Relaxed structures from a DFT study of the reaction O-H* + ZrBr4 → O-ZrBr3* + HBr (first ligand exchange) on α-cristobalite SiO2(101) with 4.9 single silanols per nm²

They can include metastable forms, forms that only their symmetry keeps from distorting, and reference structures, such as a clean host or a free molecule. Many lattices were held, and may come from another functional. Learned potentials proposed many of the starting structures, and made any amorphous part.

A slab (4 Br, 16 H, 64 O, 32 Si and 1 Zr atoms), relaxed in r2SCAN+rVV10 with the first 40 atoms held:
117
Lattice="12.8567 0 0 -2.0524 12.6918 0 0 0 25" pbc="T T F"
H 7.08 2.814 6
H 3.353 5.987 6
H -0.375 9.16 6
H 8.755 12.333 6
H 1.73 0.184 6.474
H 10.859 3.357 6.474
H 7.132 6.53 6.474
H 3.405 9.703 6.474
O 5.86 1.102 7.332
O 2.133 4.275 7.332
O 11.262 7.448 7.332
O 7.535 10.621 7.332
Si 6.589 2.542 7.355
Si 2.862 5.715 7.355
Si -0.866 8.888 7.355
Si 8.264 12.061 7.355
Si 2.254 0.295 7.843
O 9.267 0.518 7.774
Si 11.383 3.467 7.843
O 5.539 3.691 7.774
Si 7.656 6.64 7.843
O 1.812 6.864 7.774
Si 3.929 9.813 7.843
O 10.941 10.037 7.774
O 0 2.816 7.898
O 9.129 5.989 7.898
O 5.402 9.162 7.898
O 1.675 12.335 7.898
Si 5.232 0.017 8.345
O 2.383 1.84 8.29
Si 1.505 3.19 8.345
O 11.512 5.013 8.29
Si 10.634 6.363 8.345
O 7.785 8.186 8.29
Si 6.907 9.536 8.345
O 4.058 11.358 8.29
O 7.806 2.577 8.414
O 4.078 5.75 8.414
O 0.351 8.923 8.414
O 9.481 12.096 8.414
Si 1.646 8.065 8.849
Si 10.779 11.239 8.847
Si 9.108 1.719 8.852
O 10.408 2.676 8.866
Si 5.377 4.894 8.859
O 6.683 5.846 8.866
O 2.955 9.016 8.869
O -0.772 12.192 8.865
O 5.247 0.625 9.844
O 1.551 3.837 9.819
O 10.63 6.987 9.837
O 6.982 10.172 9.821
O 8.93 1.126 10.347
O 1.404 7.494 10.339
O 10.569 10.661 10.337
O 5.177 4.362 10.373
O 0.121 2.133 11.201
O 5.563 8.456 11.206
Si 4.614 0.365 11.305
Si 0.889 3.557 11.259
O 9.258 5.324 11.338
Si 10.027 6.748 11.316
Si 6.335 9.879 11.258
O 1.766 11.649 11.298
O -0.144 4.744 11.607
O 5.263 11.055 11.566
O 3.627 1.58 11.682
O 9.02 7.95 11.696
Si 9.446 1.326 11.872
Si 5.679 4.53 11.908
Si 1.938 7.646 11.857
Si -1.756 10.859 11.852
O 3.423 7.02 11.963
O -0.304 10.177 12.022
O 10.923 0.72 12.094
O 7.147 3.896 12.082
O -1.585 12.422 12.229
Si 12.471 1.095 12.346
O 9.518 2.88 12.273
Si 4.934 7.458 12.312
O 2.071 9.197 12.305
O 5.813 0.344 12.401
O 2.047 3.566 12.386
Si 8.683 4.259 12.424
O 5.773 6.084 12.369
O 11.232 6.774 12.394
O 7.462 9.928 12.406
Si 1.219 10.571 12.381
Si 5.101 12.202 12.685
O 8.418 0.488 12.816
Si 3.372 2.736 12.792
Si -0.345 5.863 12.765
O 0.954 6.832 12.844
Si 8.806 9.103 12.814
O 10.048 10.14 12.836
O 4.644 3.73 12.859
O 5.015 8.349 13.691
O -0.176 1.788 13.806
O 1.394 11.259 13.841
O 8.77 4.835 13.928
H 4.909 10.364 13.951
O 4.933 11.334 14.108
H 0.715 1.72 14.181
O 3.002 2.097 14.238
O -0.67 5.149 14.185
O 8.63 8.388 14.248
H -0.42 4.223 14.287
H 9.621 5.129 14.273
H 4.69 7.977 14.517
H 1.69 10.715 14.581
H 3.64 1.505 14.654
H 8.356 8.934 14.992
Br 6.334 1.382 15.611
Br 7.489 11.266 16.109
Br 3.418 9.833 16.417
Zr 5.046 11.8 16.352
Br 5.023 12.23 18.801

A slab (4 Br, 16 H, 64 O, 32 Si and 1 Zr atoms), relaxed in r2SCAN+rVV10 with the first 40 atoms held:
117
Lattice="12.8567 0 0 -2.0524 12.6918 0 0 0 25" pbc="T T F"
H 7.08 2.814 6
H 3.353 5.987 6
H -0.375 9.16 6
H 8.755 12.333 6
H 1.73 0.184 6.474
H 10.859 3.357 6.474
H 7.132 6.53 6.474
H 3.405 9.703 6.474
O 5.86 1.102 7.332
O 2.133 4.275 7.332
O 11.262 7.448 7.332
O 7.535 10.621 7.332
Si 6.589 2.542 7.355
Si 2.862 5.715 7.355
Si -0.866 8.888 7.355
Si 8.264 12.061 7.355
Si 2.254 0.294 7.843
O 9.266 0.518 7.774
Si 11.383 3.467 7.843
O 5.539 3.691 7.774
Si 7.656 6.64 7.843
O 1.812 6.864 7.774
Si 3.929 9.813 7.843
O 10.942 10.037 7.774
O 0 2.816 7.898
O 9.129 5.989 7.898
O 5.402 9.162 7.898
O 1.675 12.335 7.898
Si 5.232 0.017 8.345
O 2.383 1.84 8.29
Si 1.505 3.19 8.345
O 11.512 5.013 8.29
Si 10.634 6.363 8.345
O 7.785 8.186 8.29
Si 6.907 9.536 8.345
O 4.058 11.358 8.29
O 7.806 2.577 8.414
O 4.078 5.75 8.414
O 0.351 8.923 8.414
O 9.48 12.096 8.414
Si 9.108 1.72 8.854
O 10.41 2.675 8.867
Si 5.379 4.895 8.856
O 6.683 5.849 8.865
Si 1.65 8.066 8.854
O 2.954 9.021 8.866
Si 10.776 11.236 8.852
O -0.774 12.189 8.867
O 5.227 0.629 9.841
O 1.53 3.824 9.828
O 10.66 7.002 9.824
O 6.953 10.192 9.814
O 10.536 10.653 10.337
O 8.923 1.151 10.357
O 5.197 4.353 10.368
O 1.454 7.498 10.355
O 0.111 2.128 11.245
O 9.241 5.302 11.235
O 5.49 8.484 11.164
Si 6.275 9.899 11.238
Si 4.571 0.397 11.298
Si 0.869 3.561 11.273
Si 9.999 6.735 11.266
O 1.691 11.698 11.297
O -0.164 4.757 11.609
O 8.96 7.924 11.604
O 5.227 11.083 11.578
O 3.61 1.639 11.662
Si 9.418 1.34 11.89
Si 5.679 4.562 11.904
Si 1.93 7.692 11.891
Si 11.044 10.822 11.865
O -0.349 10.166 12.024
O 10.891 0.736 12.123
O 7.148 3.943 12.14
O 3.415 7.099 12.109
O 9.501 2.894 12.31
O 5.797 6.125 12.311
Si 4.954 7.499 12.344
O 2.037 9.253 12.304
O -1.659 12.381 12.261
O 5.767 0.369 12.394
Si 12.445 1.084 12.38
O 2.026 3.599 12.402
Si 8.699 4.293 12.392
O 11.163 6.768 12.388
O 7.414 9.917 12.381
Si 1.162 10.612 12.385
Si -0.383 5.891 12.75
Si 5.051 12.229 12.699
O 8.375 0.511 12.817
Si 3.364 2.78 12.792
O 0.899 6.875 12.833
Si 8.731 9.048 12.753
O 10.001 10.045 12.831
O 4.629 3.786 12.852
O -0.186 1.756 13.845
O 8.925 5.005 13.84
O 5.15 8.305 13.759
O 1.306 11.313 13.836
H 4.838 10.421 14.018
O 4.856 11.394 14.131
H 0.7 1.667 14.222
O 3.02 2.134 14.239
H 9.822 4.945 14.199
O -0.749 5.189 14.172
H 6.027 8.237 14.166
O 8.369 8.326 14.164
H 8.706 7.433 14.311
H -0.314 4.357 14.392
H 1.634 10.8 14.587
H 3.71 1.633 14.692
Br 6.326 1.53 15.509
Br 7.239 11.22 16.294
Br 3.162 10.041 16.437
Zr 4.855 11.93 16.403
Br 4.7 12.5 18.817

A slab (4 Br, 16 H, 64 O, 32 Si and 1 Zr atoms), relaxed in r2SCAN+rVV10 with the first 40 atoms held:
117
Lattice="12.8567 0 0 -2.0524 12.6918 0 0 0 25" pbc="T T F"
H 7.08 2.814 6
H 3.353 5.987 6
H -0.375 9.16 6
H 8.755 12.333 6
H 1.73 0.184 6.474
H 10.859 3.357 6.474
H 7.132 6.53 6.474
H 3.405 9.703 6.474
O 5.86 1.102 7.332
O 2.133 4.275 7.332
O 11.262 7.448 7.332
O 7.535 10.621 7.332
Si 6.589 2.542 7.355
Si 2.862 5.715 7.355
Si -0.866 8.888 7.355
Si 8.264 12.061 7.355
Si 2.254 0.295 7.843
O 9.267 0.518 7.774
Si 11.383 3.467 7.843
O 5.539 3.691 7.774
Si 7.656 6.64 7.843
O 1.812 6.864 7.774
Si 3.929 9.813 7.843
O 10.941 10.037 7.774
O 0 2.816 7.898
O 9.129 5.989 7.898
O 5.402 9.162 7.898
O 1.675 12.335 7.898
Si 5.232 0.017 8.345
O 2.383 1.84 8.29
Si 1.505 3.19 8.345
O 11.512 5.013 8.29
Si 10.634 6.363 8.345
O 7.785 8.186 8.29
Si 6.907 9.536 8.345
O 4.058 11.358 8.29
O 7.806 2.577 8.414
O 4.078 5.75 8.414
O 0.351 8.923 8.414
O 9.481 12.096 8.414
Si 5.373 4.894 8.846
Si 1.649 8.067 8.844
Si 9.104 1.718 8.857
O 10.41 2.671 8.866
O 6.684 5.838 8.873
O 2.954 9.019 8.865
Si 10.781 11.238 8.855
O -0.774 12.197 8.864
O 5.249 0.666 9.827
O 1.555 3.825 9.826
O 10.68 6.972 9.841
O 6.972 10.159 9.828
O 1.43 7.473 10.323
O 8.886 1.16 10.357
O 5.122 4.341 10.356
O 10.605 10.67 10.354
O 0.121 2.137 11.237
O 5.548 8.47 11.235
Si 4.665 0.361 11.296
Si 0.889 3.556 11.264
O 9.311 5.261 11.275
Si 10.065 6.697 11.307
Si 6.348 9.879 11.286
O 1.805 11.659 11.256
O -0.109 4.76 11.628
O 5.303 11.061 11.62
O 3.658 1.574 11.713
O 9.032 7.884 11.66
Si 5.734 4.55 11.833
Si 1.992 7.668 11.826
Si 9.416 1.294 11.884
O 7.171 3.854 11.936
O 3.461 7.006 11.941
Si -1.742 10.848 11.885
O 10.905 0.692 12.008
O -0.264 10.225 12.072
O 2.14 9.228 12.21
O 5.845 6.08 12.307
Si 4.965 7.446 12.339
O -1.622 12.412 12.292
O 5.85 0.374 12.381
Si 12.431 1.082 12.354
O 9.508 2.842 12.356
O 2.081 3.545 12.376
Si 8.691 4.236 12.361
O 11.223 6.696 12.434
O 7.507 9.878 12.407
Si 1.278 10.588 12.368
Si 3.431 2.777 12.732
O 8.436 0.447 12.845
Si -0.283 5.889 12.789
O 0.969 6.91 12.813
Si 8.833 9.026 12.803
O 10.082 10.057 12.832
Si 5.089 12.174 12.776
O 4.71 3.788 12.895
O -0.189 1.718 13.832
O 8.781 5.014 13.782
O 5.076 8.191 13.776
O 1.448 11.224 13.848
H 12.294 2.585 14.033
O -0.428 5.14 14.221
H 2.343 11.275 14.209
O 4.725 11.449 14.182
O 3.421 2.312 14.329
H 8.704 7.391 14.313
O 8.642 8.352 14.256
H 5.066 10.554 14.314
H 8.368 4.602 14.552
H 5.224 7.638 14.557
H 2.662 1.844 14.703
H 0.343 5.203 14.801
Br 6.792 2.316 15.068
Br 2.824 5.464 15.153
Zr 4.776 3.811 15.488
Br 6.286 5.798 16.013
Br 4.056 2.861 17.65

A slab (16 H, 64 O and 32 Si atoms), relaxed in r2SCAN+rVV10 with the first 40 atoms held:
112
Lattice="12.8567 0 0 -2.0524 12.6918 0 0 0 25" pbc="T T F"
H 7.08 2.814 6
H 3.353 5.987 6
H -0.375 9.16 6
H 8.755 12.333 6
H 1.73 0.184 6.474
H 10.859 3.357 6.474
H 7.132 6.53 6.474
H 3.405 9.703 6.474
O 5.86 1.102 7.332
O 2.133 4.275 7.332
O 11.262 7.448 7.332
O 7.535 10.621 7.332
Si 6.589 2.542 7.355
Si 2.862 5.715 7.355
Si -0.866 8.888 7.355
Si 8.264 12.061 7.355
Si 2.254 0.294 7.843
O 9.266 0.518 7.774
Si 11.383 3.467 7.843
O 5.539 3.691 7.774
Si 7.656 6.64 7.843
O 1.812 6.864 7.774
Si 3.929 9.813 7.843
O 10.942 10.037 7.774
O 0 2.816 7.898
O 9.129 5.989 7.898
O 5.402 9.162 7.898
O 1.675 12.335 7.898
Si 5.232 0.017 8.345
O 2.383 1.84 8.29
Si 1.505 3.19 8.345
O 11.512 5.013 8.29
Si 10.634 6.363 8.345
O 7.785 8.186 8.29
Si 6.907 9.536 8.345
O 4.058 11.358 8.29
O 7.806 2.577 8.414
O 4.078 5.75 8.414
O 0.351 8.923 8.414
O 9.48 12.096 8.414
Si 9.106 1.719 8.854
O 10.409 2.675 8.867
Si 5.378 4.892 8.854
O 6.681 5.849 8.866
Si 1.651 8.066 8.854
O 2.954 9.022 8.867
Si 10.78 11.239 8.854
O -0.774 12.194 8.866
O 5.25 0.66 9.823
O 1.524 3.83 9.824
O 10.651 7.003 9.825
O 6.923 10.176 9.825
O 8.911 1.147 10.353
O 5.186 4.32 10.354
O 1.455 7.498 10.355
O 10.586 10.668 10.353
O 0.034 2.184 11.232
O 9.166 5.356 11.237
O 5.442 8.526 11.237
O 1.721 11.694 11.229
Si 4.562 0.419 11.257
Si 0.833 3.594 11.258
Si 9.962 6.768 11.26
Si 6.236 9.939 11.26
O 3.545 1.633 11.58
O -0.176 4.814 11.576
O 8.953 7.987 11.583
O 5.223 11.155 11.582
Si 9.366 1.367 11.894
Si 5.638 4.537 11.896
Si 1.911 7.713 11.896
Si 11.043 10.888 11.893
O 10.836 0.762 12.162
O 7.109 3.935 12.166
O 3.382 7.108 12.158
O -0.343 10.284 12.158
O 9.48 2.934 12.263
O 5.75 6.105 12.268
O 2.027 9.28 12.272
O -1.699 12.456 12.262
O 5.715 0.441 12.393
Si 12.385 1.146 12.38
O 1.984 3.608 12.396
Si 8.658 4.318 12.384
O 11.117 6.784 12.395
Si 4.929 7.49 12.384
O 7.39 9.959 12.396
Si 1.206 10.665 12.381
Si 3.311 2.745 12.738
Si -0.413 5.922 12.737
Si 8.717 9.099 12.741
Si 4.987 12.269 12.739
O 8.305 0.58 12.831
O 4.576 3.748 12.83
O 0.851 6.927 12.834
O 9.982 10.103 12.832
O -0.227 1.841 13.835
O 8.904 5.008 13.841
O 5.169 8.183 13.841
O 1.447 11.366 13.835
O 2.965 2.008 14.149
O -0.757 5.179 14.146
H 0.681 1.789 14.17
H 9.815 4.965 14.169
H 6.076 8.136 14.177
O 8.368 8.368 14.154
H 2.356 11.319 14.169
O 4.639 11.536 14.151
H 3.334 1.128 14.293
H -0.388 4.299 14.289
H 8.763 7.504 14.324
H 5.016 10.662 14.306

A slab (3 Br, 15 H, 64 O, 32 Si and 1 Zr atoms), relaxed in r2SCAN+rVV10 with the first 40 atoms held:
115
Lattice="12.8567 0 0 -2.0524 12.6918 0 0 0 25" pbc="T T F"
H 7.08 2.814 6
H 3.353 5.987 6
H -0.375 9.16 6
H 8.755 12.333 6
H 1.73 0.184 6.474
H 10.859 3.357 6.474
H 7.132 6.53 6.474
H 3.405 9.703 6.474
O 5.86 1.102 7.332
O 2.133 4.275 7.332
O 11.262 7.448 7.332
O 7.535 10.621 7.332
Si 6.589 2.542 7.355
Si 2.862 5.715 7.355
Si -0.866 8.888 7.355
Si 8.264 12.061 7.355
Si 2.254 0.295 7.843
O 9.267 0.518 7.774
Si 11.383 3.467 7.843
O 5.539 3.691 7.774
Si 7.656 6.64 7.843
O 1.812 6.864 7.774
Si 3.929 9.813 7.843
O 10.941 10.037 7.774
O 0 2.816 7.898
O 9.129 5.989 7.898
O 5.402 9.162 7.898
O 1.675 12.335 7.898
Si 5.232 0.017 8.345
O 2.383 1.84 8.29
Si 1.505 3.19 8.345
O 11.512 5.013 8.29
Si 10.634 6.363 8.345
O 7.785 8.186 8.29
Si 6.907 9.536 8.345
O 4.058 11.358 8.29
O 7.806 2.577 8.414
O 4.078 5.75 8.414
O 0.351 8.923 8.414
O 9.481 12.096 8.414
Si 1.645 8.063 8.845
Si 9.105 1.718 8.858
O 10.409 2.672 8.866
Si 5.379 4.896 8.857
O 6.683 5.848 8.865
O 2.953 9.016 8.87
Si 10.784 11.238 8.854
O -0.773 12.197 8.864
O 5.229 0.657 9.832
O 1.53 3.835 9.818
O 10.652 7.003 9.824
O 6.968 10.166 9.827
O 1.394 7.457 10.319
O 8.907 1.151 10.363
O 5.184 4.365 10.372
O 10.62 10.663 10.354
O 0.067 2.153 11.213
O 9.233 5.312 11.244
O 5.494 8.484 11.198
Si 4.572 0.41 11.283
Si 0.847 3.574 11.25
Si 9.995 6.746 11.272
Si 6.308 9.884 11.266
O 1.73 11.687 11.255
O -0.179 4.774 11.581
O 8.966 7.94 11.618
O 5.271 11.088 11.581
O 3.584 1.62 11.676
Si 1.906 7.646 11.838
Si 9.391 1.342 11.902
Si 5.657 4.566 11.911
Si 11.081 10.874 11.895
O 3.383 7.012 11.992
O 10.869 0.744 12.129
O 7.128 3.954 12.136
O 2.054 9.213 12.2
O -0.308 10.254 12.168
O 9.472 2.899 12.316
Si 4.89 7.485 12.319
O -1.654 12.443 12.266
O 5.763 0.378 12.386
Si 12.417 1.125 12.368
O 2.004 3.595 12.374
Si 8.678 4.303 12.394
O 5.756 6.123 12.354
O 11.164 6.774 12.387
O 7.43 9.886 12.422
Si 1.252 10.603 12.367
Si -0.394 5.884 12.745
Si 5.037 12.217 12.704
O 8.356 0.507 12.842
Si 3.336 2.781 12.79
O 0.893 6.868 12.828
Si 8.783 9.056 12.79
O 10.01 10.109 12.822
O 4.609 3.774 12.852
O 5.001 8.361 13.694
O -0.218 1.837 13.817
O 8.874 5.017 13.844
O 1.649 11.215 13.817
H 4.981 10.451 14.105
O 4.675 11.38 14.106
H 0.648 1.717 14.232
O 2.974 2.156 14.24
H 9.774 5.023 14.202
O -0.74 5.149 14.153
O 8.658 8.366 14.241
H -0.402 4.254 14.287
H 8.504 7.415 14.278
H 4.618 8.048 14.522
H 3.693 1.989 14.87
Zr 2.677 11.61 15.4
Br 5.789 1.231 15.737
Br 3.57 9.512 16.499
Br 0.755 12.03 16.943

A slab (3 Br, 15 H, 64 O, 32 Si and 1 Zr atoms), relaxed in r2SCAN+rVV10 with the first 40 atoms held:
115
Lattice="12.8567 0 0 -2.0524 12.6918 0 0 0 25" pbc="T T F"
H 7.08 2.814 6
H 3.353 5.987 6
H -0.375 9.16 6
H 8.755 12.333 6
H 1.73 0.184 6.474
H 10.859 3.357 6.474
H 7.132 6.53 6.474
H 3.405 9.703 6.474
O 5.86 1.102 7.332
O 2.133 4.275 7.332
O 11.262 7.448 7.332
O 7.535 10.621 7.332
Si 6.589 2.542 7.355
Si 2.862 5.715 7.355
Si -0.866 8.888 7.355
Si 8.264 12.061 7.355
Si 2.254 0.295 7.843
O 9.267 0.518 7.774
Si 11.383 3.467 7.843
O 5.539 3.691 7.774
Si 7.656 6.64 7.843
O 1.812 6.864 7.774
Si 3.929 9.813 7.843
O 10.941 10.037 7.774
O 0 2.816 7.898
O 9.129 5.989 7.898
O 5.402 9.162 7.898
O 1.675 12.335 7.898
Si 5.232 0.017 8.345
O 2.383 1.84 8.29
Si 1.505 3.19 8.345
O 11.512 5.013 8.29
Si 10.634 6.363 8.345
O 7.785 8.186 8.29
Si 6.907 9.536 8.345
O 4.058 11.358 8.29
O 7.806 2.577 8.414
O 4.078 5.75 8.414
O 0.351 8.923 8.414
O 9.481 12.096 8.414
Si 1.651 8.064 8.85
Si 9.105 1.718 8.857
O 10.408 2.672 8.866
Si 5.38 4.895 8.853
O 6.682 5.85 8.864
O 2.953 9.022 8.867
Si 10.782 11.237 8.855
O -0.774 12.195 8.865
O 5.223 0.665 9.827
O 1.515 3.828 9.823
O 10.655 7.004 9.824
O 6.946 10.193 9.815
O 1.454 7.464 10.336
O 8.902 1.145 10.358
O 5.196 4.341 10.36
O 10.603 10.658 10.354
O 9.221 5.324 11.245
O 5.463 8.513 11.174
Si 6.26 9.921 11.241
Si 4.545 0.445 11.273
O 0.048 2.172 11.251
Si 0.834 3.59 11.262
Si 9.985 6.754 11.266
O 1.682 11.733 11.253
O 3.571 1.673 11.649
O -0.181 4.805 11.584
O 8.954 7.953 11.595
O 5.225 11.119 11.572
Si 9.379 1.34 11.896
Si 5.672 4.57 11.893
Si 1.929 7.694 11.867
Si 11.06 10.865 11.898
O 10.851 0.732 12.133
O 7.134 3.946 12.149
O 3.408 7.097 12.114
O 2.048 9.269 12.195
O -0.328 10.255 12.173
O 9.483 2.899 12.295
O 5.801 6.137 12.273
Si 4.948 7.504 12.343
O -1.681 12.433 12.268
O 5.73 0.417 12.383
Si 12.396 1.12 12.386
O 1.992 3.627 12.386
Si 8.686 4.3 12.393
O 11.145 6.796 12.394
O 7.401 9.939 12.385
Si 1.224 10.645 12.371
Si -0.393 5.923 12.742
Si 8.727 9.076 12.745
Si 4.998 12.247 12.702
O 8.328 0.524 12.836
Si 3.336 2.819 12.783
O 4.604 3.818 12.843
O 0.884 6.915 12.824
O 9.993 10.079 12.828
O -0.246 1.802 13.847
O 8.922 4.999 13.845
O 5.163 8.27 13.77
O 1.603 11.27 13.816
O 4.619 11.43 14.105
O 3.005 2.174 14.23
H 9.822 4.939 14.199
O -0.743 5.201 14.158
H 6.032 8.166 14.184
O 8.372 8.36 14.161
H 4.904 10.499 14.151
H 0.607 1.653 14.279
H 8.752 7.49 14.334
H -0.318 4.358 14.354
H 3.729 2.076 14.87
Zr 2.605 11.731 15.407
Br 5.809 1.313 15.745
Br 3.485 9.692 16.555
Br 0.641 12.235 16.876

A slab (3 Br, 15 H, 64 O, 32 Si and 1 Zr atoms), relaxed in r2SCAN+rVV10 with the first 40 atoms held:
115
Lattice="12.8567 0 0 -2.0524 12.6918 0 0 0 25" pbc="T T F"
H 7.08 2.814 6
H 3.353 5.987 6
H -0.375 9.16 6
H 8.755 12.333 6
H 1.73 0.184 6.474
H 10.859 3.357 6.474
H 7.132 6.53 6.474
H 3.405 9.703 6.474
O 5.86 1.102 7.332
O 2.133 4.275 7.332
O 11.262 7.448 7.332
O 7.535 10.621 7.332
Si 6.589 2.542 7.355
Si 2.862 5.715 7.355
Si -0.866 8.888 7.355
Si 8.264 12.061 7.355
Si 2.254 0.295 7.843
O 9.267 0.518 7.774
Si 11.383 3.467 7.843
O 5.539 3.691 7.774
Si 7.656 6.64 7.843
O 1.812 6.864 7.774
Si 3.929 9.813 7.843
O 10.941 10.037 7.774
O 0 2.816 7.898
O 9.129 5.989 7.898
O 5.402 9.162 7.898
O 1.675 12.335 7.898
Si 5.232 0.017 8.345
O 2.383 1.84 8.29
Si 1.505 3.19 8.345
O 11.512 5.013 8.29
Si 10.634 6.363 8.345
O 7.785 8.186 8.29
Si 6.907 9.536 8.345
O 4.058 11.358 8.29
O 7.806 2.577 8.414
O 4.078 5.75 8.414
O 0.351 8.923 8.414
O 9.481 12.096 8.414
Si 5.381 4.895 8.85
Si 9.103 1.718 8.854
O 10.409 2.67 8.866
O 6.682 5.851 8.864
Si 1.651 8.067 8.856
O 2.955 9.021 8.865
Si 10.779 11.237 8.854
O -0.775 12.195 8.866
O 5.297 0.668 9.812
O 10.656 7.004 9.823
O 6.901 10.194 9.821
O 1.51 3.776 9.856
O 8.886 1.144 10.35
O 5.197 4.328 10.349
O 1.459 7.507 10.358
O 10.578 10.663 10.351
Si 4.546 0.425 11.207
O 9.23 5.312 11.235
O 5.465 8.513 11.227
O 1.701 11.709 11.152
O -0.007 2.192 11.34
Si 0.842 3.572 11.311
Si 9.983 6.747 11.263
Si 6.243 9.931 11.268
O 3.557 1.67 11.474
O -0.117 4.828 11.63
O 8.942 7.939 11.59
O 5.202 11.117 11.642
Si 9.357 1.334 11.888
Si 5.674 4.547 11.883
Si 1.929 7.747 11.894
Si 11.05 10.852 11.89
O 10.812 0.678 12.117
O 7.142 3.936 12.131
O 3.395 7.12 12.141
O -0.324 10.263 12.113
O 9.499 2.892 12.284
O 5.771 6.109 12.273
O 2.054 9.317 12.251
Si 1.216 10.696 12.341
O -1.717 12.415 12.295
O 5.67 0.448 12.38
Si 12.346 1.09 12.418
Si 8.693 4.29 12.385
O 11.141 6.792 12.391
Si 4.943 7.491 12.383
O 7.417 9.954 12.378
O 2.001 3.543 12.454
Si 3.375 2.725 12.684
Si 8.722 9.064 12.739
Si 4.95 12.283 12.73
O 8.282 0.56 12.828
O 4.606 3.754 12.803
Si -0.381 5.959 12.765
O 0.874 6.974 12.847
O 10.007 10.043 12.828
O 1.512 11.462 13.725
O 8.921 4.992 13.836
O 5.163 8.199 13.831
O -0.278 1.767 13.882
O 3.277 1.787 14.028
H 9.814 4.924 14.204
O -0.74 5.256 14.188
H 6.059 8.154 14.197
O 8.352 8.351 14.153
O 4.481 11.628 14.165
H 8.733 7.484 14.336
H 4.734 10.731 14.423
H -0.244 4.476 14.455
H -0.096 1.182 14.627
H 2.652 2.007 14.737
Zr 2.347 12.492 15.175
Br 6.03 1.699 15.688
Br 2.288 0.407 16.54
Br 2.971 10.67 16.784

A slab (3 Br, 15 H, 64 O, 32 Si and 1 Zr atoms), relaxed in r2SCAN+rVV10 with the first 40 atoms held:
115
Lattice="12.8567 0 0 -2.0524 12.6918 0 0 0 25" pbc="T T F"
H 7.08 2.814 6
H 3.353 5.987 6
H -0.375 9.16 6
H 8.755 12.333 6
H 1.73 0.184 6.474
H 10.859 3.357 6.474
H 7.132 6.53 6.474
H 3.405 9.703 6.474
O 5.86 1.102 7.332
O 2.133 4.275 7.332
O 11.262 7.448 7.332
O 7.535 10.621 7.332
Si 6.589 2.542 7.355
Si 2.862 5.715 7.355
Si -0.866 8.888 7.355
Si 8.264 12.061 7.355
Si 2.254 0.294 7.843
O 9.266 0.518 7.774
Si 11.383 3.467 7.843
O 5.539 3.691 7.774
Si 7.656 6.64 7.843
O 1.812 6.864 7.774
Si 3.929 9.813 7.843
O 10.942 10.037 7.774
O 0 2.816 7.898
O 9.129 5.989 7.898
O 5.402 9.162 7.898
O 1.675 12.335 7.898
Si 5.232 0.017 8.345
O 2.383 1.84 8.29
Si 1.505 3.19 8.345
O 11.512 5.013 8.29
Si 10.634 6.363 8.345
O 7.785 8.186 8.29
Si 6.907 9.536 8.345
O 4.058 11.358 8.29
O 7.806 2.577 8.414
O 4.078 5.75 8.414
O 0.351 8.923 8.414
O 9.48 12.096 8.414
Si 1.651 8.064 8.85
Si 9.105 1.717 8.857
O 10.408 2.672 8.868
Si 5.38 4.895 8.854
O 6.682 5.85 8.865
O 2.953 9.023 8.867
Si 10.781 11.238 8.855
O -0.774 12.196 8.866
O 5.226 0.667 9.827
O 1.513 3.826 9.825
O 10.649 7.003 9.826
O 6.947 10.2 9.812
O 1.46 7.465 10.337
O 8.902 1.139 10.356
O 5.199 4.343 10.362
O 10.603 10.658 10.354
O 5.469 8.517 11.17
Si 6.26 9.928 11.236
Si 4.545 0.452 11.271
O 0.036 2.185 11.262
Si 0.832 3.597 11.267
O 9.22 5.332 11.262
Si 9.985 6.761 11.273
O 1.677 11.744 11.25
O 3.575 1.684 11.642
O -0.172 4.822 11.586
O 8.958 7.965 11.603
O 5.219 11.122 11.566
Si 9.379 1.336 11.895
Si 5.675 4.575 11.895
Si 1.937 7.704 11.866
Si 11.063 10.873 11.895
O 10.849 0.727 12.136
O 3.415 7.108 12.122
O 7.135 3.948 12.155
O 2.055 9.281 12.185
O -0.326 10.259 12.171
O 9.482 2.897 12.284
O 5.804 6.142 12.272
Si 4.957 7.511 12.344
O -1.676 12.442 12.259
O 5.728 0.42 12.384
Si 12.393 1.123 12.391
O 1.992 3.63 12.39
Si 8.688 4.298 12.403
O 11.149 6.809 12.396
O 7.402 9.954 12.378
Si 1.226 10.652 12.366
Si -0.387 5.94 12.744
Si 8.726 9.094 12.746
Si 4.994 12.247 12.699
O 8.326 0.522 12.834
Si 3.338 2.824 12.781
O 4.604 3.826 12.844
O 0.89 6.932 12.827
O 9.996 10.092 12.829
O 5.179 8.282 13.768
O 1.602 11.273 13.814
O -0.253 1.787 13.86
O 8.924 4.971 13.864
H 4.895 10.491 14.137
O 4.615 11.425 14.1
O 3.017 2.169 14.226
H 9.828 4.924 14.209
O -0.741 5.226 14.163
H 6.055 8.185 14.171
O 8.353 8.399 14.168
H 0.598 1.637 14.292
H -0.269 4.421 14.402
H 8.799 7.581 14.413
H 3.742 2.081 14.865
Zr 2.603 11.734 15.405
Br 5.82 1.307 15.748
Br 3.468 9.691 16.558
Br 0.635 12.252 16.866
